Computed values

AFQMC on cohesion (with the RPA's size correction) predicts that GeTeSe in I2_12_12_1, no. 24 has an AFQMC cohesive energy of 3.16 eV/atom and a ratio of the correlation contribution to the total cohesive energy of 56 %. AFQMC on cohesion (with the RPA's size correction) predicts that TlBH4 in F-43m has an AFQMC cohesive energy of 3.03 eV/atom and a ratio of the correlation contribution to the total cohesive energy of 27 %. AFQMC on cohesion (with the RPA's size correction) gives cubic perovskite lithium barium hydride an AFQMC cohesive energy of 2.75 eV/atom and a ratio of the correlation contribution to the total cohesive energy of 28 %. AFQMC on cohesion (with the RPA's size correction) predicts that MgB2C2 in Pnnm, no. 58 has an AFQMC cohesive energy of 5.92 eV/atom and a ratio of the correlation contribution to the total cohesive energy of 26 %. AFQMC on cohesion (with the RPA's size correction) predicts that aluminum antimonate in I4_1md, no. 109 has an AFQMC cohesive energy of 5.23 eV/atom and a ratio of the correlation contribution to the total cohesive energy of 42 %. AFQMC on cohesion (with the RPA's size correction) gives Ag2S in Cmcm an AFQMC cohesive energy of 2.96 eV/atom and a ratio of the correlation contribution to the total cohesive energy of 57 %. In the lab, Ag2S (P21/c) shows a cohesive energy of 3.03 eV per atom (heats of formation). AFQMC on cohesion (with the RPA's size correction) predicts that beta-sodium aluminum hexahydride in Fm-3m, no. 225 has an AFQMC cohesive energy of 2.34 eV/atom and a ratio of the correlation contribution to the total cohesive energy of 28 %. AFQMC on cohesion (with the RPA's size correction) predicts that cubic perovskite ZnAgF3 has an AFQMC cohesive energy of 3.36 eV/atom and a ratio of the correlation contribution to the total cohesive energy of 30 %. AFQMC on cohesion (with the RPA's size correction) predicts that Ba2BeP2 in Ibam has an AFQMC cohesive energy of 3.90 eV/atom and a ratio of the correlation contribution to the total cohesive energy of 40 %. AFQMC on cohesion (with the RPA's size correction) predicts that Li2NaN in P6_3/mmc, no. 194 has an AFQMC cohesive energy of 2.40 eV/atom and a ratio of the correlation contribution to the total cohesive energy of 62 %. AFQMC on cohesion (with the RPA's size correction) predicts that SnSrN2 in R-3m, no. 166 has an AFQMC cohesive energy of 4.11 eV/atom and a ratio of the correlation contribution to the total cohesive energy of 60 %. AFQMC on cohesion (with the RPA's size correction) predicts that layered α-lithium aluminate has an AFQMC cohesive energy of 5.70 eV/atom and a ratio of the correlation contribution to the total cohesive energy of 30 %. AFQMC on cohesion (with the RPA's size correction) gives KPN2 in I-42d, no. 122 an AFQMC cohesive energy of 4.18 eV/atom and a ratio of the correlation contribution to the total cohesive energy of 52 %. AFQMC on cohesion (with the RPA's size correction) gives CsRb3O2 in P-4m2 an AFQMC cohesive energy of 2.50 eV/atom and a ratio of the correlation contribution to the total cohesive energy of 66 %. AFQMC on cohesion (with the RPA's size correction) predicts that Mg2TeO5 in C2/c, no. 15 has an AFQMC cohesive energy of 4.55 eV/atom and a ratio of the correlation contribution to the total cohesive energy of 44 %. AFQMC on cohesion (with the RPA's size correction) gives BeCaC in Pnma, no. 62 an AFQMC cohesive energy of 4.42 eV/atom and a ratio of the correlation contribution to the total cohesive energy of 34 %. AFQMC on cohesion (with the RPA's size correction) gives BeBCN3 in P2_1/m, no. 11 an AFQMC cohesive energy of 6.12 eV/atom and a ratio of the correlation contribution to the total cohesive energy of 32 %. AFQMC on cohesion (with the RPA's size correction) predicts that dolomite-type MgCdC2O6 has an AFQMC cohesive energy of 5.31 eV/atom and a ratio of the correlation contribution to the total cohesive energy of 35 %. AFQMC on cohesion (with the RPA's size correction) gives CuCsO in Cmcm, no. 63 an AFQMC cohesive energy of 3.46 eV/atom and a ratio of the correlation contribution to the total cohesive energy of 56 %. AFQMC on cohesion (with the RPA's size correction) predicts that LiBeBO3 in P21 has an AFQMC cohesive energy of 6.01 eV/atom and a ratio of the correlation contribution to the total cohesive energy of 27 %. AFQMC on cohesion (with the RPA's size correction) gives MgZn2N2 in P-3m1 an AFQMC cohesive energy of 3.16 eV/atom and a ratio of the correlation contribution to the total cohesive energy of 58 %. AFQMC on cohesion (with the RPA's size correction) gives CsK2Sb in Fm-3m an AFQMC cohesive energy of 1.85 eV/atom and a ratio of the correlation contribution to the total cohesive energy of 57 %. AFQMC on cohesion (with the RPA's size correction) gives BaZnH4 in F-43m an AFQMC cohesive energy of 2.42 eV/atom and a ratio of the correlation contribution to the total cohesive energy of 31 %. AFQMC on cohesion (with the RPA's size correction) predicts that CsRbO in P2/m has an AFQMC cohesive energy of 2.50 eV/atom and a ratio of the correlation contribution to the total cohesive energy of 65 %. AFQMC on cohesion (with the RPA's size correction) gives TlCsO2 in R-3m, no. 166 an AFQMC cohesive energy of 3.23 eV/atom and a ratio of the correlation contribution to the total cohesive energy of 67 %. AFQMC on cohesion (with the RPA's size correction) predicts that beta-silicon nitride has an AFQMC cohesive energy of 6.09 eV/atom and a ratio of the correlation contribution to the total cohesive energy of 36 %. Experimentally, Si3N4 (α, P31c) has a cohesive energy of 5.9124 eV per atom. AFQMC on cohesion (with the RPA's size correction) predicts that anti-Ruddlesden–Popper Ca4As2O has an AFQMC cohesive energy of 4.15 eV/atom and a ratio of the correlation contribution to the total cohesive energy of 35 %. AFQMC on cohesion (with the RPA's size correction) gives SbO5As in C2/c, no. 15 an AFQMC cohesive energy of 4.18 eV/atom and a ratio of the correlation contribution to the total cohesive energy of 55 %. AFQMC on cohesion (with the RPA's size correction) gives boron subphosphide in R-3m, no. 166 an AFQMC cohesive energy of 5.96 eV/atom and a ratio of the correlation contribution to the total cohesive energy of 27 %. AFQMC on cohesion (with the RPA's size correction) gives NaSi2N3 in Cmc2_1, no. 36 an AFQMC cohesive energy of 5.41 eV/atom and a ratio of the correlation contribution to the total cohesive energy of 38 %. AFQMC on cohesion (with the RPA's size correction) gives CuKH2 in I-42d, no. 122 an AFQMC cohesive energy of 2.42 eV/atom and a ratio of the correlation contribution to the total cohesive energy of 44 %. AFQMC on cohesion (with the RPA's size correction) gives Tl2HgGeTe4 in I-42m an AFQMC cohesive energy of 2.58 eV/atom and a ratio of the correlation contribution to the total cohesive energy of 63 %.